Computed values

| Crystal | Symmetry | System | Theory | Remark | S at carrier concentration 1e+18 cm⁻³ and T = 600 K [μV/K] | S at carrier concentration 1e+19 cm⁻³ and T = 600 K [μV/K] | S at carrier concentration 1e+20 cm⁻³ and T = 600 K [μV/K] | S at carrier concentration 1e+21 cm⁻³ and T = 600 K [μV/K] |
|---|---|---|---|---|---|---|---|---|
| orthorhombic LiYbBi | Pnma | electron transport | r2SCAN + spin-orbit coupling | The undoped crystal's own electrons and holes change the coefficient by 10 μV/K or more up to 10²⁰ per cm³ at 300 K, up to 10²¹ at 600 K and up to 10²¹ at 900 K, and the second set's often at heavier doping and lower temperature too. Those values hang on the overlap, and on giving electrons and holes the same relaxation time. r2SCAN can close a real gap | -75 | -75 | -74 | -64 |